Calculated properties

Crystal & Space group & System & Functional & Result \\
\hline
ordered Ta$_{0.25}$Nb$_{0.75}$C & P$\bar{6}$m2 & neutral tantalum-on-niobium antisite (site 2 of 2), 32-atom cell & GGA-PBE & mean outward shift of the defect site's first shell of neighbours -0.008 Å; largest shift of a host atom 0.009 Å \\
In$_3$GaTe$_2$Se$_2$ & P3m1 & substitutional mercury impurity at the indium site (site 1 of 3), 8.33% Hg & PBE+D3(BJ) & calculated gap between filled and empty levels 0.000 eV \\